Crystal & Method & Remark & Result \\
\hline
amorphous Ge38Te25Se23S14 & r2SCAN meta-GGA & a learned potential made the glass & static dielectric constant 16.6 \\
glassy Hf0.78Ba0.22O1.78 & r2SCAN with HSE06's shift & a learned potential made the glass & calculated Tauc gap 5.56 eV; refractive index at 633 nm 1.998 \\
amorphous Al74Ge15Nb11 oxide & r2SCAN with HSE06's shift & a learned potential made the glass & calculated Tauc gap 4.71 eV; refractive index at 633 nm 1.771 \\
glassy Al0.63La0.37OxNy (N/(N+O) = 0.17) & r2SCAN+rVV10 & a learned potential made the glass & density 4.564 g/cm³; Young's modulus 105 GPa; mean coordination of the cations 5.06; mean bond length 2.148 Å; formation energy -3.06 eV/atom \\
glassy In0.39Ga0.26Sn0.26Al0.09O1.63 & r2SCAN+rVV10 & a learned potential made the glass & density 6.215 g/cm³; Young's modulus 123 GPa; mean coordination of the cations 5.39; mean bond length 2.048 Å; formation energy -1.94 eV/atom \\
glassy Ti0.83Ta0.17O2.085 & r2SCAN meta-GGA & a learned potential made the glass & static dielectric constant 30.9 \\
glassy As31Se40Te29 & r2SCAN+rVV10 & a learned potential made the glass & density 4.869 g/cm³; Young's modulus 15.1 GPa; mean coordination 2.37; mean bond length 2.533 Å; formation energy 0.0244 eV/atom \\
glassy In0.72Zn0.19W0.09O1.54 & r2SCAN+rVV10 & a learned potential made the glass & density 6.703 g/cm³; Young's modulus 99.6 GPa; mean coordination of the cations 5.35; mean bond length 2.109 Å; formation energy -1.81 eV/atom \\
amorphous As25Ge25Se50 & r2SCAN with HSE06's shift & a learned potential made the glass; this method failed a lab check: Tauc gap, between like materials & calculated Tauc gap 1.20 eV \\
amorphous In60Ge28W12 oxide & r2SCAN with HSE06's shift & a learned potential made the glass & calculated Tauc gap 3.23 eV; refractive index at 633 nm 1.981 \\
glassy In0.83W0.11Sn0.06O1.695 & r2SCAN+rVV10 & a learned potential made the glass & density 6.978 g/cm³; Young's modulus 105 GPa; mean coordination of the cations 5.70; mean bond length 2.128 Å; formation energy -1.87 eV/atom \\
amorphous Ta65Si21Hf14 oxide & r2SCAN meta-GGA & a learned potential made the glass & static dielectric constant 13.8 \\